{"formula": "Zr3HfS12", "case": "nanosheet", "xc": "PBE", "remark": "doubtful: it includes the strain energy of another functional's geometry", "E_mix (reference: ZrS3 and HfS3 sheets of the same type) [meV/atom]": 0.024}